compound; system; method; remark; Al 2p3/2 XPS binding energy referred to the vacuum level of the surface before adsorption and calibrated to a single measured peak [eV]
am-Al₂O₃ with a surface OH concentration of 7.2 per nm²; "surface Al atom (bonded to 5 O, and to P of the adsorbate; 2.0 Å below the adsorbate-free surface's top heavy atom) beside intact adsorbed PH3, at a coverage of 0.90/nm²"; HSE06 ΔSCF on r²SCAN+rVV10 geometries; "its lab check passed, but had no case like this; one small patch, and a learned potential made the glass; the surface is metastable, as it has a lower form; its calibration, in a metal, may not carry over"; 79.82